substitutional Mg on an In site near the amorphous HfO2/amorphous In3GaZn2O8 interface, 3.2 angstroms inside the In3GaZn2O8 (amorphous) from interface 1 / TASK (remark: one site in one model; a metastable level in HSE06; the glass itself may hold the carrier; the same calculation in HSE06 missed its lab check) / transition level above valence band of amorphous In3GaZn2O8 (+1/0): 0.21 eV
missing O atom near the interface of amorphous Al2O3 with amorphous In3GaZn2O8, layer: amorphous Al2O3, distance from interface 1: 5.2 Å, bonded atoms: 4 Al / TASK (remark: one site in one model; one charge is only metastable; the same calculation in HSE06 missed its lab check) / transition level above valence band of amorphous In3GaZn2O8 (+1/0): 2.61 eV